| formula | symmetry | theory | result |
|---|---|---|---|
| wadeite-type Rb2TiSi3O9 | - | r2SCAN shifted to the HSE06 gap | refractive index at long wavelengths 1.71; electronic permittivity 2.91; refractive index at 589 nm 1.73; birefringence at long wavelengths 0.045; birefringence at 589 nm 0.050; Abbe number 39 |
| MgZn3Al12 | P4/mmm, No. 123 | DFT-r2SCAN | states at the Fermi level per eV per atom of its element (Zn 3d) 0.020; states at the Fermi level per eV per atom of its element (Al 3p) 0.29 |
| Sr6Ir2In | Immm, No. 71 | DFT-r2SCAN | states at the Fermi level 0.39 per eV per atom |
| CuGa5 | I4/mcm | DFT-r2SCAN | reflectance (450 nm) 84 %; reflectance (550 nm) 84 %; reflectance (633 nm) 83 %; reflectance (650 nm) 83 % |
| Li2ReCl6 | R-3, No. 148 | r2SCAN+rVV10 | largest spin moment within a sphere 1.83 μB |
| La4Ag2N | P21/m | DFT-r2SCAN | mean Bader charge (La) 1.27 e; mean Bader charge (Ag) -1.68 e; mean Bader charge (N) -1.74 e |
| CaMn2SnO6 | R3 | r2SCAN+U | effective density of valence states at 300 K 7.1e+19 per cm³; distance to the next valence band of its spin 0.24 eV; distance to the valence top of the other spin 1.82 eV |
| La4Ni2Zn3 | C2/m, No. 12 | DFT-r2SCAN | electrons per atom (filled shells, La 5d) 2.6; band centre from the Fermi level (filled shells, La 5d) -1.67 eV; electrons per atom (filled shells, La 4f) 0.2; band centre from the Fermi level (filled shells, La 4f) -1.29 eV; electrons per atom (filled shells, Ni 3d) 8.9; band centre from the Fermi level (filled shells, Ni 3d) -1.97 eV |
| triclinic FeVO4 | - | r2SCAN+U | magnetic moment 0.0 μB/atom |
| Y5Co2Pd | I4/mcm | DFT-r2SCAN | mean Bader charge (Y) 1.32 e; mean Bader charge (Co) -1.95 e; mean Bader charge (Pd) -2.68 e |
| MgCrF4 | C2/c, No. 15 | r2SCAN+U shifted to the HSE06 gap | refractive index at long wavelengths 1.46; electronic permittivity 2.14; refractive index at 589 nm 1.47; birefringence at long wavelengths 0.014; birefringence at 589 nm 0.015; Abbe number 82 |
| Ca(OH)I | C2/m, No. 12 | r2SCAN+rVV10 | field gradient Vzz (I) -5.36 ×10²¹ V/m²; field gradient's asymmetry (I) 0.78; quadrupole coupling size (I) 89.1 MHz; highest NQR line (I) 24.4 MHz |